{"compound": "Mo₂S₁₀Sn₂W", "space_group": "Cm", "system": "two-dimensional structure, 1 ML", "method": "HSE06+D3", "ionisation energy [eV]": 6.1}
{"compound": "Ga₂SSe", "space_group": "P2/m", "system": "two-dimensional structure, N = 2 layers", "method": "LDA", "ionisation energy [eV]": 5.8}
{"compound": "AgInGeO4", "space_group": "I-4", "system": "(100) surface, 10.8 Å film", "method": "r2SCAN", "ionisation energy [eV]": 7.3}
{"compound": "SrAuSbTe3", "space_group": "P21/m", "system": "(010) surface, 6.6 Å film", "method": "PBEsol", "ionisation energy [eV]": 4.4}
{"compound": "(100)-oriented AsIn₂P surface", "space_group": "Pca2₁", "system": "3.6 Å slab", "method": "HSEsol", "ionisation energy [eV]": 5.9}
{"compound": "LaVO₄ (lanthanum vanadate)", "space_group": "P4/nbm", "system": "(100) surface plane, 11.5 Å slab", "method": "HSE06", "ionisation energy [eV]": 8.0}
{"compound": "(110)-oriented Br₄HgPb₂ surface", "space_group": "C2/m", "system": "8.4 Å slab", "method": "PBEsol", "ionisation energy [eV]": 5.8}
{"compound": "Ca₂MgWO₆ (calcium magnesium tungstate)", "space_group": "P2₁/c", "system": "(010) surface plane, 11.1 Å slab", "method": "HSE06", "ionisation energy [eV]": 6.5}
{"compound": "(101̄0)-oriented H₆HfK₂ surface", "space_group": "P6̄2m", "system": "16.3 Å slab", "method": "WC", "ionisation energy [eV]": 3.9}
{"compound": "(010)-oriented CdMgTe₃Zn surface", "space_group": "Cm", "system": "6.7 Å slab", "method": "mBEEF", "ionisation energy [eV]": 5.8}
{"compound": "BiSbSnTe₄", "space_group": "P2/m", "system": "two-dimensional structure, N = 2 layers", "method": "LDA", "ionisation energy [eV]": 4.9}
{"compound": "(100)-oriented CaGa₂N₄Si surface", "space_group": "I4̄2m", "system": "12.3 Å slab", "method": "LDA", "ionisation energy [eV]": 5.6}
{"compound": "(112̄0)-oriented Bi₂Cs₅Cu surface", "space_group": "R3̄m", "system": "16.1 Å slab", "method": "r²SCAN+rVV10", "ionisation energy [eV]": 2.2}
{"compound": "(100)-oriented CdHg₃Se₅Zn surface", "space_group": "Imm2", "system": "8.5 Å slab", "method": "r²SCAN+D4", "ionisation energy [eV]": 5.6}
{"compound": "(010)-oriented Ga₆P₅Sb surface", "space_group": "Cm", "system": "17.6 Å slab", "method": "r2SCAN", "ionisation energy [eV]": 4.9}
{"compound": "(100)-oriented As₂In₃P surface", "space_group": "Imm2", "system": "8.5 Å slab", "method": "r2SCAN", "ionisation energy [eV]": 5.2}